Compound; System; Theory; Remark; Energy to press the molecule through the layer, relative to the gas [eV]
TiCl4 adsorbed on Si-terminated C54-TiSi2(111) precovered with 10.3 Cl per nm²; 1.36 nm² cell; optB88-vdW//rev-vdW-DF2; "may include a further rebuilding of the surface; a rough estimate, and no saddle; the path's top lies elsewhere"; 0.54
Al(CH3)3 on chlorine-covered, Al-terminated θ-CuAl2(001) (Cl coverage 8.2 nm⁻²); surface cell area 1.46 nm²; rev-vdW-DF2; "a rough estimate, and no saddle; the path's top lies elsewhere"; 0.22
Al(CH3)3 adsorbed on Mo(110) precovered with 7.1 CH3 per nm²; 1.12 nm² cell; optB88-vdW//rev-vdW-DF2; "a rough estimate, and no saddle; the path's top lies elsewhere"; 0.50